Simulation summary

Q: What does DFT-r2SCAN give for MgAgF4 (space group P21/c)?
A: The density of states within about 0.4 eV of the Fermi level is 0.296 states/eV per atom.

Task: estimate the SevenNet-l3i5+D3(BJ) (machine-learned potential) result for ordered In$_{0.6}$Ga$_{0.4}$As$_{0.5}$P$_{0.3}$Sb$_{0.2}$ (space group Cm).
Answer: volume 26.4 Å³/atom

Q: What does DFT-PBEsol give for a neutral U vacancy in U2Ir2Sn (space group P4/mbm) (30-atom cell, from the pure elements)?
A: The formation energy is 2.26 eV.

Q: What does EAM (force field) give for the Pt-Cu compound PtCu$_6$ (space group P-1) (remark: doubtful: it relaxed to a cell whose proportions differ from the given one's by over 8%)?
A: The volume is 11.8 Å³/atom.

Task: estimate the DFT-PBEsol result for the titanium zinc antimonide Ti$_2$ZnSb$_3$ (space group P-4m2).
Answer: density of states within about 0.4 eV of the Fermi level 0.648 states/eV per atom

Task: estimate the r²SCAN+SOC result for the (11-20) surface of CsCoF3 (space group P63/mmc) (6.2 Å film).
Answer: electron affinity 3.29 eV

Task: estimate the AM05 result for the Zr-Pd-In compound Zr$_3$Pd$_2$In (space group P4/mmm).
Answer: density of states within about 0.4 eV of the Fermi level 0.924 states/eV per atom

Task: estimate the DFT-r2SCAN result for N at the S position (site 2 of 3) in enargite Cu$_3$AsS$_4$ (substituted fraction x = 1/16).
Answer: lattice constant a 7.303 Å, lattice constant b 6.349 Å, lattice constant c 6.056 Å, mean distance from the doped site to its 4 nearest neighbours 1.930 Å and change in volume per atom -3.010 %